First-principles data

At the HSE level, a neutral N interstitial in LaAl2Si2 (P-3m1) (45-atom cell, from the pure elements) (remark: doubtful: it includes the strain energy of another functional's geometry) shows a defect formation energy of -0.58 eV.